Computed values

Calculations on an O atom (bonded to 1 In, 1 Ga and 2 Zn; 3.20 Å from the defect) at interstitial H (charge +1; as a hydroxyl; nearest metals Ga at 2.4 Å, Ga at 2.6 Å, Zn at 2.6 Å, Zn at 2.9 Å and Ga at 3.0 Å) in amorphous InGaZnO4 of low density (5.53 g/cm³) with HSE06 on r²SCAN geometries (remark: such values missed their lab check; a learned potential made the glass) yield a ¹⁷O C_Q of 2.64 MHz.